Calculated properties

gaseous SiF3(acac), name: (acetylacetonato)trifluorosilane; G0W0@ωB97X-D3(BJ)//ωB97X-D3(BJ) (remark: not checked against measurements); ionization energy of occupied level 20, counted from the highest, degenerate levels grouped: 20.6 eV; ionization energy of occupied level 21, counted from the highest, degenerate levels grouped: 21.1 eV; ionization energy of occupied level 22, counted from the highest, degenerate levels grouped: 23.8 eV; ionization energy of occupied level 23, counted from the highest, degenerate levels grouped: 25.1 eV; ionization energy of occupied level 24, counted from the highest, degenerate levels grouped: 26.1 eV; ionization energy of occupied level 25, counted from the highest, degenerate levels grouped: 32.8 eV
gaseous AlCl2(NEt2), name: dichloro(diethylamido)aluminium; G0W0@ωB97X-D3(BJ)//ωB97X-D3(BJ) (remark: not checked against measurements); ionization energy of occupied level 20, counted from the highest, degenerate levels grouped: 24.5 eV; ionization energy of occupied level 21, counted from the highest, degenerate levels grouped: 25.0 eV; ionization energy of occupied level 22, counted from the highest, degenerate levels grouped: 27.8 eV
gaseous SiCl3(Me-amd), name: trichloro(N,N'-dimethylacetamidinato)silane; G0W0@ωB97X-D3(BJ)//ωB97X-D3(BJ) (remark: not checked against measurements); ionization energy of occupied level 20, counted from the highest, degenerate levels grouped: 22.1 eV; ionization energy of occupied level 21, counted from the highest, degenerate levels grouped: 23.9 eV; ionization energy of occupied level 22, counted from the highest, degenerate levels grouped: 24.1 eV; ionization energy of occupied level 23, counted from the highest, degenerate levels grouped: 24.4 eV; ionization energy of occupied level 24, counted from the highest, degenerate levels grouped: 24.8 eV; ionization energy of occupied level 25, counted from the highest, degenerate levels grouped: 25.3 eV